Computed values

1. wurtzite AlN (P6$_3$mc, No. 186), germanium–hafnium complex (GeAl–HfAl), net charge 0 e: r2SCAN (remark: such values missed their lab check, which had only other elements) initial-state chemical shift of the Al 2p binding energy with respect to the defect-free host, averaged over 2 atoms located 2.8 Å from the center of the defect 0.18 eV, initial-state Al 2p core-level shift ΔE$_B$ with respect to the perfect crystal for the atom at 2.9 Å from the defect centre -0.27 eV, initial-state chemical shift of the Al 2p binding energy with respect to the defect-free host, averaged over 2 atoms located 3.4 Å from the center of the defect 0.19 eV, initial-state Al 2p core-level shift ΔE$_B$ with respect to the perfect crystal for the atom at 3.7 Å from the defect centre -0.05 eV, initial-state Al 2p core-level shift ΔE$_B$ with respect to the perfect crystal for the atom at 3.9 Å from the defect centre -0.12 eV